[optB86b-vdW] a bilayer of α-In2Se3-type In2S3 (fourfold side up) on α-In2Se3-type In2S3 (fourfold side down) sliding from AbBcA BaCcB to AbBcA CbAaC stacking, under a vertical pressure of 2 GPa, sites lettered from the bottom, anions in capitals (remark: not checked against measurements; a layer's own planes slip at some shifts, so it may keep its form only by symmetry): lattice parameter fixed to that of the isolated monolayer = 3.882 Å, change in the electrostatic potential jump, upper minus lower vacuum = -37.3 mV, switchable 2D polarisation (half the magnitude of the change in vertical dipole per unit area) = 0.165 pC/m
[rev-vdW-DF2] bilayer of MoSiGeN4 (N-Si-N-Mo-N-Ge-N from the bottom) on MoSiGeN4 (N-Ge-N-Mo-N-Si-N from the bottom) sliding from AbBcBbA BaAcAaB to AbBcBbA CbBaBbC stacking, site order: bottom to top, uppercase = anion (remark: not checked against measurements): lattice parameter fixed to that of the isolated monolayer = 2.955 Å, peak interlayer shear stress (out of AbBcBbA BaAcAaB stacking) = 1292 MPa
[DFT-LDA] an antiparallel bilayer of CdI2-type PbBr2 sliding from AbC AcB to AbC BaC stacking, sites lettered from the bottom, anions in capitals (remark: not checked against measurements): lattice parameter fixed to that of the isolated monolayer = 4.282 Å, change in the electrostatic potential jump, upper minus lower vacuum = 66.1 mV, switchable 2D polarisation (half the magnitude of the change in vertical dipole per unit area) = 0.293 pC/m, interlayer sliding barrier = 21.75 meV per unit cell, sliding energy barrier per unit area = 1.370 meV/Å², ideal interlayer shear strength = 293 MPa
[optB86b-vdW] a bilayer of SnSSe (S-Sn-Se from the bottom) on ZrSe2 sliding from AbC AbC to AbC BcA stacking, sites lettered from the bottom, anions in capitals, strained to a common lattice (remark: not checked against measurements): unit cell length a = 3.757 Å
[rev-vdW-DF2] antiparallel bilayer of GaSe-type InS on SnSe2 sliding from AbC AccA to AbC BaaB stacking, atomic planes listed from the bottom, A/B/C for anions, layers strained to share one in-plane unit cell (remark: not checked against measurements): unit cell length a = 3.859 Å, change in the electrostatic potential jump, upper minus lower vacuum = -52.5 mV, switchable 2D polarisation (half the magnitude of the change in vertical dipole per unit area) = 0.233 pC/m
[rev-vdW-DF2] parallel bilayer of Bi2Te3 sliding from AbCaB CaBcA to AbCaB AbCaB stacking, site order: bottom to top, uppercase = anion (remark: not checked against measurements): lattice parameter fixed to that of the isolated monolayer = 4.378 Å
[DFT-LDA] HfS2-supported PtSSe layer (S-Pt-Se bottom to top) under the AbC AcB → AbC BaC sliding transition, atomic planes listed from the bottom, A/B/C for anions, layers strained to share one in-plane unit cell (remark: not checked against measurements): unit cell length a = 3.580 Å, change in the electrostatic potential jump, upper minus lower vacuum = -180.6 mV, switchable 2D polarisation (half the magnitude of the change in vertical dipole per unit area) = 0.800 pC/m, interlayer sliding barrier, starting from the AbC AcB stacking = 22.33 meV per unit cell, sliding barrier normalized by interface area, out of AbC AcB stacking = 2.012 meV/Å², interlayer sliding barrier, starting from the AbC BaC stacking = 10.29 meV per unit cell
[DFT-LDA] bilayer of GaSe-type GaInS2 (S-In-Ga-S from the bottom) on PtSe2 sliding from AbC AbbA to AbC BccB stacking, atomic planes listed from the bottom, A/B/C for anions, layers strained to share one in-plane unit cell (remark: not checked against measurements): unit cell length a = 3.669 Å, change in the electrostatic potential jump, upper minus lower vacuum = -106.6 mV, switchable 2D polarisation (half the magnitude of the change in vertical dipole per unit area) = 0.472 pC/m, energy barrier to sliding out of AbC AbbA stacking = 22.65 meV per unit cell, sliding barrier per area out of AbC AbbA stacking = 1.942 meV/Å², interlayer sliding barrier for sliding away from AbC BccB stacking = 15.77 meV per unit cell